Simulation summary

RPA@r²SCAN run on NbTe2H (R3m) finished: ΔH_f = -0.52 eV/atom
r²SCAN run on Fe₄Ni₅ (No. 139) finished: lowest q = 0 optical phonon frequency ν_opt (minus sign if imaginary) = 81.29 1/cm
PET-OMat-S (machine-learned potential) run on ZrHf2Mo (P4/mmm) finished: bulk modulus = 99 GPa
LDA run on Zr₅Sn₃O₁₆ (No. 1) finished: CBM effective mass = 0.56 m₀
r²SCAN run on RbK₃Zn₂Se₄ (No. 8) finished: CBM effective mass = 0.26 m₀
r²SCAN run on TiNb2Sb (P42/mmc) finished: average volume per atom = 18.2 Å³ per atom
PBEsol run on Pb₄Hg₂Se₂TeS₃ (No. 5), on the lattice of Cd4Hg2Se2TeS3 finished: electronic density of states near the Fermi level (within about 0.4 eV) = 0.254 states/eV per atom
r²SCAN run on CuInSTe (No. 24) finished: ρ = 5.496 g/cm3, mean NN distance = 2.451 Å, unit-cell edge length a = 5.865 Å, lattice parameter b = 5.913 Å, c lattice constant = 11.78 Å, In-site bond length averaged over the 4 nearest neighbours = 2.663 Å